At the PBEsol with a finer k-mesh on r²SCAN+rVV10 geometries level, a zero-bias junction of FE Hf0.5Zr0.5O2(001) (Pca2_1) with Ti-terminated TiN(111) on both sides (8 cation layers, ordered alloy, rock-salt TiN strained to match the film, abrupt interfaces, single domain, polarization referenced to cubic fluorite) (remark: the same calculation in HSE06 missed its lab check; the film became distorted at an interface) shows an electron injection barrier at the electrode from which the polarization points away of 0.77 eV and an electron Schottky barrier height with polarization pointing toward the interface of 0.32 eV. According to HSE06 on r²SCAN geometries, an O atom (bonded to 2 In and 2 Zn at 2.05 to 2.20 Å) in amorphous In-Zn mixed oxide with a molar In-to-Zn ratio of 1:2 (quenched structure 3, no defects) (remark: such values missed their lab check; a learned potential made the glass) has a ¹⁷O quadrupole coupling constant (C_Q) of 2.56 MHz. At the PBEsol on r²SCAN geometries level, the point defect Zn_Ni in nickel disilicide (NiSi2) (Fm-3m) (remark: not checked against measurements) shows a solution energy of Zn relative to bulk Zn and bulk Ni of 3.15 eV. At the HSE level, B on Si's site next to P on Si's site in HfSiO4 (I41/amd) (in its lowest form at each charge) (remark: not checked against measurements) shows a V_rel (q = 0) of -8.6 Å³, a strain derivative of the formation energy in charge state 0 under tensile biaxial strain in the (001) plane of 81 meV/%, a dE_f/dε for uniaxial stress ∥ [100] (ε > 0 in tension, q = 0, min. over orientations) of 37 meV/% and a strain sensitivity of the defect formation energy under [100] uniaxial tensile stress, signed maximum over orientations (q = 0) of 41 meV/%. At the HSE06-D3(BJ) on r²SCAN+rVV10 geometries level, a bilayer of α-In2Se3-type In2S3 (fourfold side up) on α-In2Se3-type In2S3 (fourfold side down) midway between AbBcA BaCcB and AbBcA CbAaC stacking (under a normal load of 2 GPa, stacking sequence read from the bottom, uppercase = anion) (remark: not checked against measurements; a layer's own planes slip at some shifts, so it may keep its form only by symmetry; sensitive to the layer spacing, which this method didn't relax) shows an energy (enthalpy) relative to AbBcA BaCcB stacking of 52.87 meV per unit cell. According to HSE, an extra Ni atom on the surface of free-standing puckered monolayer GeSe (remark: the defect holds the carrier little better than the perfect sheet does; an unsure charge correction; a charge is only barely stable; such values missed their lab check) has an E(-/2-) - E_VBM of 1.89 eV, an E_CBM - E(-/2-) of 0.02 eV and a (-1/-2) transition level referenced to vacuum of -3.23 eV. According to PBE0-D3(BJ)//ωB97X-D3(BJ), the gas-phase reaction of Co(CH2CHCH2)(CO)3 with (CH3)3CNH2 to form Co((CH3)3CNH)(CO)3 by proton transfer and CH3CHCH2 elimination (remark: the same calculation in ωB97M-V missed its lab check on activation energies) has a ΔH‡ (298 K, singlet path, vs. separated reactants) of 97.0 kJ mol⁻¹. At the HSE level, the point defect Al_Sn in cassiterite (tin dioxide) (spin state with total moment 1 μB for defect charge 0 and 0 μB for defect charge -1) (remark: such values missed their lab check) shows an effective vibrational quantum ħΩ at charge 0 along the generalized coordinate Q between charge states 0 and -1 of 30 meV, a reorganisation energy λ for q = -1, starting at the q = 0 equilibrium geometry of 1.27 eV, a mean number of phonons emitted (Huang–Rhys factor) on relaxing in charge state -1 from the charge 0 geometry of 31, an effective vibrational quantum ħΩ at charge -1 along the generalized coordinate Q between charge states 0 and -1 of 35 meV and a luminescence band width at 0 K for capture of an electron by the defect with charge 0 of 0.55 eV.